Simulation summary

monoclinic Nb₁₀CoRh (space group C2/m, monoclinic), +3% biaxial strain in the (100) plane by rVV10 → computed Eg 0.00 eV
rhombohedral Zn₂BiS (space group R-3m, rhombohedral) by DFT-r2SCAN → formation energy per atom -0.22 eV atom⁻¹
La2O2BrI (space group P4mm) by AM05 (remark: doubtful: it relaxed to a cell whose proportions differ from the given one's by over 8%) → average volume per atom 28.9 Å^3/atom
K2PdS2 (space group Cmc21) by SevenNet-0 (machine-learned potential) → bulk modulus B0 33 GPa
tetragonal Co₂GeS₄ (space group I-42m, tetragonal) by r²SCAN+rVV10 → maximum local spin moment 2.210 Bohr magnetons
tetragonal SrPd₂As₂ (space group I4/mmm, tetragonal) by PET-OMAD-S (machine-learned potential) → arithmetic mean of the Voigt and Reuss shear moduli 32.59 GPa, E_VRH 86.68 GPa, elastic stiffness coefficient c11 141.9 GPa, elastic stiffness coefficient c12 38.37 GPa, elastic stiffness coefficient c13 70.10 GPa, elastic stiffness coefficient c33 125.7 GPa
trigonal CsCdYF₆ (space group P312, trigonal) by PET-MAD-S 1.6 (machine-learned potential) (remark: without LO-TO splitting) → highest optical phonon frequency at Γ 451 cm⁻¹
tetragonal InTiPt₆ (space group P4/mmm, tetragonal) by rev-vdW-DF2 → formation energy per atom -0.66 eV atom⁻¹
Ruddlesden-Popper Sr₃Fe₂O₆ (space group I4/mmm, tetragonal), +1.5% shear strain between [001] and [110] by DFT-PBEsol (remark: not the ground state; without LO-TO splitting) → highest optical phonon frequency at Γ 561 cm⁻¹
monoclinic Ga₂O₃, +1.2% biaxial strain in the (100) plane by DFT-HSE06 → computed Eg 4.11 eV; vs lab value: unstrained Ga2O3 (C2/m): band gap = 4.9 eV (direct)
orthorhombic Na₂HgSiS₂Se₂ (space group Fmm2, orthorhombic) by PET-MAD-S 1.6+D3(BJ) (machine-learned potential) (remark: without LO-TO splitting) → highest optical phonon frequency at Γ 498 cm⁻¹
Nb₂GeC MAX phase (space group P6₃/mmc, hexagonal) by PET-OMat-S (machine-learned potential) (remark: without LO-TO splitting) → highest optical phonon frequency at Γ 597 cm⁻¹